monoclinic AgZnBSe3 (space group P2_1) by r2SCAN+rVV10 -> V/N 20 Å^3/atom